First-principles data

LAK on r²SCAN geometries run on low-density a-InGaZnO4 model with ρ = 5.53 g·cm⁻³, Zn atom (bonded to 4 O; 3.24 Å from the defect) at interstitial H (charge -1; as a hydroxyl; nearest metals Ga at 2.2 Å, Zn at 2.4 Å, In at 2.7 Å, Ga at 2.8 Å and Zn at 2.9 Å) (remark: such values missed their lab check; a learned potential made the glass; metals trap two of the electrons, and in HSE06 such forms are almost never as stable as charge +1; includes a lasting rearrangement of the glass) finished: quadrupole coupling C_Q of ⁶⁷Zn = -21.7 MHz